DFT results

optB88-vdW run on Ti5WRu6, (001) thin film, thickness ≈ 13 Å, indexed as {110} in the underlying cubic cell finished: work function = 4.29 eV
r²SCAN+D3(BJ)-ATM run on (10-10) MgRh3In2 surface (#164), t_film = 11.6 Å finished: density of states within about 0.2 eV of the Fermi level = 0.392 states/eV per atom
DFT (r2SCAN) run on (11-20) In3Al2P3Sb2 surface (#160), t_film = 8.4 Å finished: surface energy = 0.53 J/m2
DFT (PBEsol) run on TiNiSi2, (100) thin film, ~11 Å thick, indexed on the ordered crystal's axes, outermost Ti replaced by Hf finished: density of states within about 0.2 eV of the Fermi level = 0.687 states/eV per atom
r²SCAN+SOC run on (11-20) Zr3NbC2N2 surface (#166), t_film = 6.4 Å (remark: doubtful: it includes the strain energy of another functional's geometry) finished: surface energy = 3.09 J/m2
r²SCAN+rVV10 run on Sc5PdNi4 (#123) (remark: doubtful: it includes the strain energy of another functional's geometry) finished: formation energy = -0.56 eV/atom
rVV10 run on BaRhIrSn2 (#129), neutral iridium antisite on the rhodium site, relative to the pure elements, supercell of 30 atoms (remark: doubtful: it includes the strain energy of another functional's geometry) finished: formation energy = 0.39 eV
MS-PBEl run on NiBi (Cmcm), (100) surface, 5.5 Å film (remark: doubtful: it includes the strain energy of another functional's geometry) finished: surface energy = 0.79 J/m2
DFT (r2SCAN) run on NbW (#129), neutral vacancy on the niobium sublattice, 32-site supercell, μ_W at the W-rich limit finished: formation energy = 3.97 eV
hybrid DFT (HSE06) run on Ca2Rh3Zn (#166), neutral rhodium antisite on the zinc site, relative to the pure elements, supercell of 24 atoms (remark: doubtful: it includes the strain energy of another functional's geometry) finished: formation energy = 0.14 eV
DFT (LDA) run on VRh6Al (#123), neutral hydrogen interstitial, relative to the pure elements, supercell of 32 atoms (remark: doubtful: it includes the strain energy of another functional's geometry) finished: formation energy = -0.45 eV
DFT (r2SCAN) run on (11-20) ScInSe2 surface (#166), t_film = 3.9 Å finished: electron affinity = 3.58 eV
HSE03 run on Pb2GeBr6 (#162), 2D sheet, 1-layer-thick film finished: computed smallest direct gap = 3.179 eV
HISS run on IrNiGe2Si2 (#166), arsenic on the germanium site, sublattice concentration 1/8 finished: density of states within about 0.4 eV of the Fermi level = 0.176 states/eV per atom
optB88-vdW run on LaIrZn (Pnma), (001) surface, 12.3 Å film finished: work function = 2.82 eV
WC run on perovskite YGaO3 finished: computed widest gap near the Fermi level = 3.893 eV, computed gap between filled and empty levels = 3.893 eV